Computed values

## a shorted capacitor of wurtzite Al0.67Sc0.33N (0001) between Al(111) electrodes, 8 cation planes thick, ordered alloy with zigzag chains of the rarer cation, fcc Al strained to fit the film, abrupt single-domain model, with 1/3 F added for each outermost cation at its top interface, polarized away from the top interface, at the interface that the polarization points toward
r2SCAN+rVV10 results
remark: not checked against measurements; an electrode reconstructed
number of film-to-electrode Al–Al contacts, normalised by interface area: 3.6 per nm²
smallest d(Al–Al) between film and electrode: 2.77 Å
Al–Al distance averaged over contacts spanning the film–electrode interface: 2.77 Å
area-normalised count of contacts from film scandium to electrode aluminum: 10.9 per nm²
minimum distance between Sc in the film and Al in the electrode: 3.11 Å
interatomic distance averaged over Sc(film)···Al(electrode) contacts: 3.14 Å

## SiI₄ adsorbed on the (111) facet of CoSi₂ with Si as the terminating layer
r2SCAN+rVV10//rev-vdW-DF2 results
remark: the same calculation in rev-vdW-DF2 missed its lab check
ΔE_ads (negative for stable adsorption): -0.72 eV
reaction energy to form it from the gases HI, SiH₄ and H₂: -3.47 eV

## the transition state of the gas-phase oxidative addition Ir(acac)(CO)2 + H2 → IrH2(acac)(CO)2, singlet path; acac: acetylacetonate
ωB97X-D3(BJ) results
magnitude of the imaginary vibrational frequency: 309 cm^-1
total Hirshfeld charge of the reactant 1 fragment: -0.05 e

## low-density amorphous structure of InGaZnO₄ at 4.75 grams per cubic centimetre, In atom (bonded to 5 O; 2.89 Å from the defect) at interstitial H (charge -1; as H on metal; nearest metals Zn at 1.7 Å, In at 2.1 Å, Zn at 2.9 Å, In at 2.9 Å and Ga at 3.3 Å)
HSE06 on r2SCAN geometries results
remark: such values missed their lab check, which had only other elements; a learned potential made the glass; usually not the lowest form at this charge
nuclear quadrupole interaction constant C_Q(¹¹⁵In): -292 MHz

## diffusion of the Al interstitial or interstitialcy along the Σ5 (210)[001] symmetric tilt grain boundary in diamond-cubic Si, charge +1
r²SCAN results
remark: not checked against measurements; no finite-size charge correction; not relaxed in its magnetic state
excess migration barrier over bulk for the easiest direction: -0.60 eV

## SiO₂ on strain-relaxed Si₀.₅Ge₀.₅(001), O atom (bonded to 2 Si at 1.62 to 1.68 Å with an angle of 117°; 3.1 Å from the defect's centre; 0.4 Å into the amorphous SiO2 from the interface) at a Ge dangling bond (backed by two Si and one Ge) (charge 0; spin moment 1 μB; 1.4 Å into the Si0.5Ge0.5 from the interface) in a stack
r2SCAN ΔSCF on HSE06 geometries results
remark: atoms' shifts narrowly missed their lab check; one small model of the interface; the alloy is an ordered stand-in; the mean of any spin-split line
ΔBE (O 1s, same atom, with defect minus without): -0.04 eV

## phosphorus–tungsten neutral-atom pair in isolation, lowest electronic state found, the interaction energy over the bare nuclei's repulsion
scalar-relativistic r2SCAN results
remark: not checked against measurements; lacks spin-orbit coupling, which matters here
φ(r = 1.5 Å): 0.000909
φ(r = 1.6 Å): 0.000402
φ(r = 1.8 Å): -0.000216
φ(r = 2 Å): -0.000481

## gas-phase reaction Rh(acnac)3 + NH3 → Rh(NH2)(acnac)2 + Hacnac, acnac: 4-methylamino-3-penten-2-onato
r2SCAN-D4//PBE0-D3(BJ) results
remark: not checked against measurements; the saddle lies below the separated products; the barrier from the reactants' complex may be much higher
enthalpy of activation at 298 K (one step, relative to separated reactants): 45.9 kJ mol⁻¹

## the reaction CH3CO* → CH3C* + O* on Ru(10-15)
rev-vdW-DF2 results
remark: this method missed its lab check
activation barrier relative to the adsorbed reactant: 0.57 eV

## H–Ge(100)(2×1) with one Ge–H bond per dimer atom, band of the N-C stretch of CH3 bonded to N (mixed with the skeletal bend at Hf bonded to Ge and three N; N-C stretch of CH2 bonded to C and N; the higher in wavenumber of 2 such; one mode per cell) at the reacting site after the step Ge-H* + Hf(NEtMe)4 → Ge-Hf(NEtMe)3* + HNEtMe, 1.3 nm² cell
r2SCAN+rVV10 results
remark: not checked against measurements; this method's intensities are noisy on Si and Ge, and weak ones by twofold or more; the product may have lower forms
surface-normal component of the infrared intensity per cell: 5.2 km/mol

## NiSi(010) (clean surface, Pnma indexing, b = shortest axis), Cl atom (in Cl4Mo; bonded to Mo, and to Si of the surface; one of 2 alike) of reacted MoCl5 (split into Cl4Mo (on Ni and Si) and Cl (on Si)), coverage 0.89 per nm²
RPBE ΔSCF on r2SCAN+rVV10 geometries results
remark: not checked against measurements; the thin slab distorts; the surface is metastable, as it has a lower form; other products may be lower
Cl 2p3/2 core-level shift (CLS) from Cl bound to H in gas-phase HCl after conversion to the vacuum scale by adding the adsorbate-free surface's work function: -3.86 eV

## tantalum heminitride in P3̄m1, #164, random substitution of nitrogen by chlorine, 6.1 per 100 lattice sites, or 18% of the N sites, atoms at rest, averaged over directions
r2SCAN + Kubo-Greenwood on PBEsol geometries results
remark: not checked against measurements; many defects may have changed form on relaxing; not fully relaxed
residual electrical resistivity: 106 μΩ cm
residual resistivity per unit defect concentration: 17 μΩ cm per % of sites

## amorphous In-Ga-Zn oxide (In:Ga:Zn = 1:1:2), Zn atom (bonded to 4 O; 3.53 Å from the defect) at an O vacancy holding one H (charge +1; as H on metal; the missing O was bonded to 1 In, 1 Ga and 2 Zn; nearest metals Zn at 2.0 Å, Zn at 2.0 Å, In at 2.2 Å, Ga at 2.5 Å and Zn at 3.4 Å)
LAK on r2SCAN geometries results
remark: such values missed their lab check; a learned potential made the glass
⁶⁷Zn NQCC (C_Q): 18.6 MHz

## gaseous MgMeCl, name: chloro(methyl)magnesium
binary-encounter-Bethe (BEB) theory on Hartree-Fock orbitals with an ωB97M-V threshold results
remark: not checked against measurements
total ionisation cross section σ_ion for 12 eV electrons: 0.355 Å²
total ionisation cross section σ_ion for 15 eV electrons: 1.70 Å²
total ionisation cross section σ_ion for 20 eV electrons: 4.12 Å²
total ionisation cross section σ_ion for 30 eV electrons: 6.97 Å²
total ionisation cross section σ_ion for 50 eV electrons: 8.95 Å²
total ionisation cross section σ_ion for 70 eV electrons: 9.13 Å²

## gas-phase reaction CH3C(O)CHCO → OCCHCO + CH3
ωB97M-V//PBE0-D3(BJ) results
remark: not checked against measurements
enthalpy of reaction at 298 K: 355.9 kJ mol⁻¹

## gas-phase reaction SrI2 → SrI + I
r2SCAN-D4//PBE0-D3(BJ) results
remark: not checked against measurements
bond-breaking enthalpy at 298 K: 349.3 kJ mol⁻¹